Simulation summary

Sc4In3N7 [I4/mmm] (+0.5% biaxial strain in the (001) plane) was studied in DFT (PBEsol), where its m_h* (harmonic average over directions) equals 0.492 m_0, its energy relative to the unstrained structure equals 0.597 meV per atom and its average of the two in-plane principal stresses (tension taken as positive) equals 1.776 GPa. Within r2SCAN-L, BaZn2As2 [P-3m1] (+2% biaxial strain in the (0001) plane) is found to have a median of the optical transition energies of 3.172 eV, an energy relative to the unstrained structure of 3.795 meV per atom and an average of the two in-plane principal stresses (tension taken as positive) of 1.943 GPa. Within DD-RSH-CAM, BaCaPH [P63mc] is found to have a calculated band gap of 2.78 eV. Within DFT (PBEsol), Co2Ti3Ge4 [C2/m] is found to have a density ρ of 7.099 g/cm^3, an average distance from each atom to its closest neighbor of 2.380 angstrom, a length of lattice vector a of 9.777 angstrom, a b of 3.863 angstrom, a lattice parameter c of 7.364 angstrom and a conventional-cell β of 111.8 deg. Within DFT (r2SCAN), NiTaNb2W4 [C2/m] (-3% biaxial strain in the (001) plane, other dimensions held) is found to have an average distance from each atom to its closest neighbor of 2.673 angstrom, a shortest Ta–neighbor distance in the first coordination shell of 2.673 angstrom and a maximum distance from Ta to its first-shell neighbors of 2.739 angstrom. CaCu2O3 [Cmmm] was studied in BLYP, where its density of states within about 0.2 eV of the Fermi energy equals 0.325 states/eV per atom. Within PET-OMAD-S (machine-learned potential), NbVRu4Zn2 [P4/mmm] (+0.5% uniaxial strain along [110]) is found to have a volume per atom of 13.7 Å³/atom. Within hybrid DFT (HSE06), CaHF [P-43m] is found to have a threshold energy for strong absorption (10 per micrometer) of 5.061 eV, an optical reflectance for 589 nm light of 5.773 %, a real refractive index (589 nm) of 1.633, a k (589 nm) of 0.000, a real refractive index (193 nm) of 1.948 and a k (193 nm) of 0.483. Within r2SCAN+rVV10, Ta2NbMo3 [R-3m] is found to have a volume per atom of 17.2 Å³/atom. Within SCAN+rVV10, Cd3SnS3Te [Amm2] (remark: doubtful: it includes the strain energy of another functional's geometry) is found to have a heat of formation of -0.50 eV atom⁻¹. Sc2Si4O11 [P-1] (+1.6% uniaxial strain along [100]) was studied in evGW@r2SCAN, where its calculated lowest direct bandgap equals 8.283 eV. Zr2PdSi2 [C2/m] was studied in r2SCAN+rVV10 (remark: doubtful: it includes the strain energy of another functional's geometry), where its heat of formation equals -1.01 eV atom⁻¹.